Q: What does r2SCAN give for Ga8NAs7 (space group R3)?
A: The unit cell dimension a is 9.579 angstrom, the unit-cell parameter c is 11.83 angstrom, the mass density is 5.810 g cm⁻³, the mean distance to the closest neighbouring atom is 2.293 angstrom and the average Ga nearest-neighbor distance is 2.227 angstrom.

Task: estimate the r2SCAN result for Ge substituting for As (site 1 of 2) in La5As4Sb (space group Immm) (1 in 12).
Answer: unit cell dimension a 4.427 angstrom, b 6.290 angstrom, unit-cell parameter c 22.23 angstrom, average nearest-neighbor distance at the 6-coordinate dopant site 3.154 angstrom and per-atom volume change ΔV/V_0 0.182 %

Q: What does r2SCAN give for a Cs-on-K substitution in K₂LiScCl₆ (space group I4/m, tetragonal) (on 1 of 10 sublattice sites)?
A: The unit cell dimension a is 6.991 angstrom, the unit-cell parameter c is 10.26 angstrom, the average nearest-neighbor distance at the 8-coordinate dopant site is 3.484 angstrom and the per-atom volume change ΔV/V_0 is 1.228 %.

Task: estimate the r2SCAN result for an Al-on-Zn substitution (site 1 of 2) in La₅Zn₃ (space group P4/mmm, tetragonal) (on 1 of 12 sublattice sites).
Answer: unit cell dimension a 3.847 angstrom, unit-cell parameter c 15.60 angstrom, average nearest-neighbor distance at the 8-coordinate dopant site 3.240 angstrom and per-atom volume change ΔV/V_0 0.013 %

Task: estimate the r2SCAN result for TaWMo₂N₄ (space group P3̄m1, trigonal).
Answer: unit cell dimension a 2.854 angstrom and unit-cell parameter c 11.56 angstrom

Q: What does r2SCAN give for Au₂InSn (space group Pmmn, orthorhombic)?
A: The unit cell dimension a is 4.296 angstrom, the b is 5.646 angstrom, the unit-cell parameter c is 7.416 angstrom, the mass density is 11.59 g cm⁻³, the mean distance to the closest neighbouring atom is 2.823 angstrom and the shortest interatomic distance is 2.803 angstrom.

Task: estimate the r2SCAN+D3(BJ) result for Hf2Zr3Se10 (space group P-1).
Answer: unit cell dimension a 3.777 angstrom, b 9.029 angstrom and unit-cell parameter c 11.72 angstrom

Q: What does r2SCAN give for a Ga-on-Ni substitution in La₂NiPtO₆ (space group C2/m, monoclinic) (on 1 of 4 sublattice sites) (remark: not the ground state)?
A: The unit cell dimension a is 9.716 angstrom, the b is 5.522 angstrom, the unit-cell parameter c is 5.675 angstrom, the average nearest-neighbor distance at the 6-coordinate dopant site is 1.985 angstrom and the per-atom volume change ΔV/V_0 is 0.350 %.

Q: What does r2SCAN give for Ti5Ta3N4 (space group P4mm)?
A: The unit cell dimension a is 3.061 angstrom and the unit-cell parameter c is 16.12 angstrom.

Q: What does r2SCAN give for Ag substituting for Hg in ThHg3 (space group P63/mmc) (1 in 18)?
A: The unit cell dimension a is 6.800 angstrom, the unit-cell parameter c is 4.944 angstrom, the average nearest-neighbor distance at the 12-coordinate dopant site is 3.235 angstrom and the per-atom volume change ΔV/V_0 is -0.643 %.

Q: What does r2SCAN give for Al₂PBi (space group I4̄2d, tetragonal)?
A: The unit cell dimension a is 5.923 angstrom and the unit-cell parameter c is 11.67 angstrom.

Q: What does r2SCAN give for Sb substituting for As in Ga2AlPAs2 (space group Cm) (1 in 10)?
A: The unit cell dimension a is 6.892 angstrom, the b is 11.95 angstrom, the unit-cell parameter c is 3.981 angstrom, the average nearest-neighbor distance at the 4-coordinate dopant site is 2.594 angstrom and the per-atom volume change ΔV/V_0 is 1.678 %.

Task: estimate the r2SCAN result for Bi substituting for Fe (site 1 of 2) in α-FeMoO4 (space group C2/m) (1 in 4).
Answer: unit cell dimension a 10.07 angstrom, b 8.752 angstrom, unit-cell parameter c 7.841 angstrom, average nearest-neighbor distance at the 6-coordinate dopant site 2.272 angstrom and per-atom volume change ΔV/V_0 6.766 %

Task: estimate the r2SCAN result for MgY₂Pd₃Al₄ (space group P4̄m2, tetragonal).
Answer: unit cell dimension a 4.138 angstrom and unit-cell parameter c 11.14 angstrom

Task: estimate the r2SCAN result for Ti substituting for Zr in Hf2ZrIrAu2Al3 (space group Amm2) (1 in 4).
Answer: unit cell dimension a 4.104 angstrom, b 11.62 angstrom, unit-cell parameter c 6.695 angstrom, average nearest-neighbor distance at the 11-coordinate dopant site 2.982 angstrom and per-atom volume change ΔV/V_0 -0.759 %

Q: What does PBEsol give for rhombohedral SmOF?
A: The unit cell dimension a is 3.872 angstrom, the unit-cell parameter c is 19.24 angstrom, the mass density is 7.393 g cm⁻³, the mean distance to the closest neighbouring atom is 2.337 angstrom and the shortest interatomic distance is 2.275 angstrom.
Experimentally, it has a = 3.907, c = 19.451 Å (rhombohedral). Experimentally, SmOF (phase not stated) has a density of 7.17 g/cm³.